DFT results

Task: estimate the PET-MAD-S 1.6 (machine-learned potential) result for MgZnSe2 in R-3m, no. 166 (at 1.5 GPa) (remark: without LO-TO splitting).
Answer: highest-frequency Γ mode without LO–TO splitting 283 cm^-1